{"formula": "a-HfO2/a-In3GaZn2O8 stack", "case": "model's only In atom bonded to seven O in the amorphous In3GaZn2O8 in a stack", "xc": "PBEsol on HSE06 geometries", "remark": "atoms' shifts narrowly missed their lab check; one small model of the interface", "In 3d binding energy shift in the initial-state approximation, relative to the average binding energy in the interior of the amorphous In3GaZn2O8 [eV]": -0.35}